Calculated properties

BrCuHgSe [No. 51], F_{Se} center | r2SCAN+rVV10 with HSE06 band edges | unpaired electrons (charge +1): 0.00 | unpaired electrons (charge 0): 1 | unpaired electrons (charge -1): 0.00